Calculated properties

According to ωB97M-V//r2SCAN+rVV10, the ligand transfer F* + NbCl5 → Cl* + NbFCl4, which hands Cl to a top Zr atom (originally bonded to 5 F and 3 O) on ZrO2(-111) (monoclinic, fluorinated surface, 18.0 F/nm²) (1.33 nm² cell) (remark: not checked against measurements; the starting site has a lower form; the surface is metastable, as it has a lower form) has an adsorption energy before reaction (negative if bound) of -0.88 eV, a reaction energy (from the separated reactants to the adsorbed products, before desorption) of -0.46 eV and a reaction energy (from the separated reactants to the separated products, in the surface's lowest form found) of 0.12 eV.
At the PBEsol on rescaled r2SCAN geometries level, a self-supporting film (orientation (110), thickness 2.39 nm) of Al1 Sc1 [#221] (10 atomic layers, 300 K, current along [1-10]) (remark: not checked against measurements) shows a ballistic conductance per width of 11.3 G₀/nm, a ballistic conductance per cross-sectional area of 0.370 ×10¹⁵ S/m², a ratio to the bulk's ballistic conductance per area of 0.970 and a ratio to the bulk's conductivity (at the same constant relaxation time) of 0.778.
At the DFT-LDA level, wurtzite GaN with Li on 4.17% of the cation sites and Ta on 4.17% of the cation sites (stress-free, one quasi-random Ga44Li2Ta2N48 cell, lowest unconstrained path found for polarization reversal in 48 formula units) (remark: not checked against measurements) shows a switching barrier of 106.5 meV per formula unit.
At the r2SCAN on HSE06 geometries level, Os on Ti's site in rutile TiO2 [P42/mnm] (charge +2, spin 1, about C2h symmetry, nucleus: O with 3 Ti at 1.90 to 1.97 Å, 5.44 Å from the atom with the most spin, mean of 2 alike) shows a quadrupole coupling eQVzz/h of ¹⁷O of 1.31 MHz and a net spin on the atom (in its Voronoi cell) of 0.001 electrons.
According to LAK on r2SCAN geometries, a Ga atom (neighbours O at 1.83, 1.87, 1.97, 1.99 and 2.03 Å; nearest metal Ga at 2.92 Å; 2.38 Å from the defect) at interstitial H (charge +1; as a hydroxyl; nearest metals Ga at 2.3 Å, Ga at 2.4 Å, Ga at 2.5 Å, Ga at 2.6 Å and Ga at 3.4 Å) in gallium zinc oxide (amorphous, 5 Ga per 1 Zn) (remark: such values missed their lab check; a learned potential made the glass; includes a lasting rearrangement of the glass) has a quadrupole coupling C_Q of ⁷¹Ga of -19.6 MHz and a field-gradient asymmetry η of 0.73.
According to transition-state theory on r2SCAN+rVV10, an adsorbed Cr monomer on fully Cl-capped Si(111) (one Cl per topmost Si) (remark: this method missed its lab check on barriers; the adatom is metastable, as it's lower once it enters or rearranges the surface) has a rate per path of hopping in the easiest direction (25 °C) of 6e+10 s⁻¹ and a rate per path of hopping in the easiest direction (100 °C) of 1.4e+11 s⁻¹.
At the r2SCAN-D4//ωB97X-D3(BJ) level, the gas-phase protolysis BHBr2 + H2 → BH2Br + HBr (remark: the same calculation in ωB97M-V missed its lab check on activation energies) shows an activation enthalpy at 298 K (from separated reactants, singlet path) of 103.5 kJ/mol.
At the transition-state theory on rev-vdW-DF2//r2SCAN+rVV10 level, the etch step (*O)3SiF + H2O(g) → (*O)2SiF(OH) + *OH (H2O breaking the Si-O back bond; biaxially strained by +2%) on α-cristobalite SiO2(101) with 4.9 single silanols per nm² (1.70 nm² cell) (remark: r2SCAN+rVV10 missed its lab check on barriers; a higher saddle may lie on the way) shows a log10 of the rate of crossing the barrier in s⁻¹ (from the gas at 1 Torr, per free site, 25 °C) of -13.1, a log10 of the rate of crossing the barrier in s⁻¹ (from the gas at 1 Torr, per free site, 250 °C) of -6.6, a log10 of the rate of crossing the barrier in s⁻¹ (from the gas at 1 Torr, per free site, 600 °C) of -3.0, a log10 of the rate constant of crossing the barrier in s⁻¹ (from the adsorbed state, 25 °C) of -12.5, a log10 of the rate constant of crossing the barrier in s⁻¹ (from the adsorbed state, 250 °C) of -1.8 and a log10 of the rate constant of crossing the barrier in s⁻¹ (from the adsorbed state, 600 °C) of 3.9.
At the r2SCAN on HSE06 geometries level, Ga on Al's site next to interstitial Cu in alpha-Al2O3 [R-3c] (charge +3, spin 1, about C1 symmetry, nucleus: Ga with 6 O at 1.85 to 2.20 Å, part of the defect, 3.78 Å from the atom with the most spin) (remark: the isotropic part lacks core polarization; in a test radical the isotropic part was over 25% off the all-electron value) shows an isotropic ⁶⁹Ga hyperfine coupling a of -2.58 MHz and an axial ⁶⁹Ga hyperfine coupling b (A∥ = a + 2b) of 0.85 MHz.
According to r2SCAN+rVV10, a C atom (in C2H6N; bonded to 3 H and N; one of 2 alike) of the adsorbed product of the step Ti(NMe2)4 → Ti(NMe2)3* + NMe2* on bare Ir(111) (coverage 0.98 per nm²) (remark: the product may have lower forms) has a bond length C-H of 1.10 Å, a bond length C-N of 1.47 Å and a height above the adsorbate-free surface's top heavy atom of 2.7 Å.
According to DFT (PBEsol), randomly distributed substitutional Zr on Al sites in nickel monoaluminide (NiAl) [#221] (11.8 per 100 lattice sites, or 24% of the Al sites) has a density of states at the Fermi level of 0.52 states/(eV atom).
According to binary-encounter-Bethe (BEB) theory on G0W0 levels//ωB97X-D3(BJ), gaseous Sn(O2CH) (name: (formato)tin) (remark: not checked against measurements) has a total electron-impact ionization cross section at 8 eV of 0.276 Å², a total electron-impact ionization cross section at 10 eV of 0.820 Å², a total electron-impact ionization cross section at 12 eV of 1.40 Å², a total electron-impact ionization cross section at 15 eV of 2.52 Å², a total electron-impact ionization cross section at 20 eV of 4.44 Å² and a total electron-impact ionization cross section at 30 eV of 7.05 Å².
At the r2SCAN molecular dynamics level, one impact of a neutral 5 eV Cl atom on clean Mo(110) surface (incident along the normal, on a line that passes 0.87 Å from Mo at the top and 0.84 Å from Mo 2.1 Å below the top, slab at 0 K, at the moment of the greatest force on the projectile) (remark: one trajectory, not a mean) shows a force on the projectile of 25.8 eV/Å, a distance from the projectile to the nearest Mo atom of 1.75 Å, a depth of the projectile (below the host's highest atom, negative above it) of -1.47 Å and a kinetic energy of the projectile of 2.76 eV.
At the PBEsol on HSE06 geometries level, the W(In)–V(Zn) center in indium gallium zinc oxide (InGaZnO4) [#10] (Ga and Zn ordered in rows, charge 0, spin 1/2, on the In site with 6 O at a mean 2.19 Å, about C1 symmetry, nucleus: In with 6 O at 2.15 to 2.22 Å, 3.32 Å from the atom with the most spin) (remark: sensitive to the k-mesh; rough, as it's sensitive to the k-mesh; the isotropic part lacks core polarization) shows an isotropic ¹¹⁵In hyperfine coupling a of 303 MHz and an axial ¹¹⁵In hyperfine coupling b (A∥ = a + 2b) of 2.48 MHz.
At the LAK on r2SCAN geometries level, an O atom (bonded to 1 In, 1 Ga and 2 Zn; 3.34 Å from the defect) at an O vacancy (charge +2; the missing O was bonded to 2 In and 2 Zn; nearest metals In at 2.0 Å, In at 2.2 Å, Zn at 2.6 Å, Zn at 2.9 Å and Zn at 3.1 Å) in amorphous In-Ga-Zn oxide (In:Ga:Zn = 3:1:1) (remark: such values missed their lab check; a learned potential made the glass; includes a lasting rearrangement of the glass) shows a quadrupole coupling C_Q of ¹⁷O of -1.91 MHz.
At the binary-encounter-Bethe (BEB) theory on Hartree-Fock orbitals with an ωB97M-V threshold level, gaseous Ni(MeCp) (name: (methylcyclopentadienyl)nickel) (remark: not checked against measurements) shows a total electron-impact ionization cross section at 8 eV of 0.253 Å², a total electron-impact ionization cross section at 10 eV of 1.11 Å² and a total electron-impact ionization cross section at 12 eV of 1.92 Å².